Compound, Symmetry, Case, Method, Remark, Nominal tensile strain at the stress maximum [%]
LiF, Fm-3m, "in tension along [100], other stresses relaxed", PBEsol, not checked against measurements; in r2SCAN an instability sets in before the peak, 17.5
NbAl3, I4/mmm, "D022 structure, in tension along [111], other stresses relaxed", RPBE, not checked against measurements; in r2SCAN an instability sets in before the peak, 22.5